* AgCuIn₂S₄ [I4̄]: PET-OMAD-S (machine-learned potential) κl,avg (300 K) 2.268 W/(m K), phonon thermal conductivity perpendicular to the c-axis at 300 K 2.292 W/(m K), c-axis κ_lat at 300 K 2.219 W/(m K), average κL at 300 K (isotopically pure) 2.273 W/(m K)
* Cs₃SbF₆ [R3]: PBEsol+D3 calculated E_gap 4.41 eV
* Ba₂CdGa₂O₆ [C2/m]: r2SCAN+D3(BJ)-ATM average electron effective mass 0.36 m0
* CdZn₂Se₃ [Imm2], at 4 GPa: Stillinger-Weber (force field) V/N 22.9 Å³ per atom